Simulation summary

r2SCAN gives BaBiLa [I4/mmm, no. 139] a ρ of 6.66 g/cm3, a formation energy ΔEcp relative to the most competing phases of 21 meV atom⁻¹, an E_coh per atom of 3.71 eV atom⁻¹ and an electronic density of states at the Fermi level N(EF) of 0.86 per eV per atom.

r²SCAN+rVV10 gives As2Cs2V [Ibam, no. 72] a ρ of 4.40 g/cm3, a formation energy ΔEcp relative to the most competing phases of -27 meV atom⁻¹ and an E_coh per atom of 3.20 eV atom⁻¹.

r2SCAN predicts that CdGaSbS [Pmn21] has a ρ of 5.16 g/cm3, a formation energy ΔEcp relative to the most competing phases of 25 meV atom⁻¹ and an E_coh per atom of 2.85 eV atom⁻¹.

r2SCAN gives Ca2Nb2O7 [P-1, no. 2] a ρ of 3.86 g/cm3, a formation energy ΔEcp relative to the most competing phases of 62 meV atom⁻¹ and an E_coh per atom of 6.49 eV atom⁻¹. Measurements on Ca2Nb2O7 (P21) find a density of 4.39 g/cm³.

r2SCAN predicts that Mo2Ni3P [P63/mmc, no. 194] has a ρ of 9.35 g/cm3, a formation energy ΔEcp relative to the most competing phases of -11 meV atom⁻¹, an E_coh per atom of 5.08 eV atom⁻¹ and an electronic density of states at the Fermi level N(EF) of 0.48 per eV per atom. Measurements on Mo2Ni3P (P63/mmc) find a density of 9.15 g/cm³ (MgZn2 type, X-ray density, X-ray diffraction).

r2SCAN gives HfN3Sc2 [P-3m1, no. 164] a ρ of 7.52 g/cm3, a formation energy ΔEcp relative to the most competing phases of 13 meV atom⁻¹, an E_coh per atom of 6.96 eV atom⁻¹ and an electronic density of states at the Fermi level N(EF) of 0.17 per eV per atom.

r2SCAN predicts that AuHg [P63/mmc] has a ρ of 14.38 g/cm3, a formation energy ΔEcp relative to the most competing phases of -16 meV atom⁻¹, an E_coh per atom of 1.97 eV atom⁻¹ and an electronic density of states at the Fermi level N(EF) of 0.22 per eV per atom.

r2SCAN gives NiRh5Ta2 [Pbam, no. 55] a ρ of 13.80 g/cm3, a formation energy ΔEcp relative to the most competing phases of 6 meV atom⁻¹, an E_coh per atom of 6.57 eV atom⁻¹ and an electronic density of states at the Fermi level N(EF) of 0.64 per eV per atom.

r²SCAN+rVV10 predicts that I6Rb3Tb [C2, no. 5] has a ρ of 3.83 g/cm3 and a formation energy ΔEcp relative to the most competing phases of 52 meV atom⁻¹.

r²SCAN+rVV10 gives Tl2Ag2GeTe4 [Fmm2] a ρ of 7.52 g/cm3, a formation energy ΔEcp relative to the most competing phases of 0 meV atom⁻¹ and an E_coh per atom of 2.99 eV atom⁻¹.

r²SCAN+U predicts that La3Mo2O10 [P1, no. 1] has a ρ of 5.93 g/cm3 and a formation energy ΔEcp relative to the most competing phases of 47 meV atom⁻¹.

r²SCAN+D4 gives ClSTi [Pmmn, no. 59] a ρ of 3.17 g/cm3, a formation energy ΔEcp relative to the most competing phases of 31 meV atom⁻¹ and an electronic density of states at the Fermi level N(EF) of 0.34 per eV per atom.